Computed values

[r2SCAN+U] Ca2Mn3O8 (C2/m, No. 12): heat of formation = -2.43 eV per atom
[r2SCAN] CaZrO (R3m, No. 160): heat of formation = -1.94 eV per atom